Calculations on a single Ti adatom on 2% biaxially tensile-strained freestanding monolayer 2H-MoS₂ with rev-vdW-DF2 yield a most stable charge with Fermi level in mid gap of 0.00 e.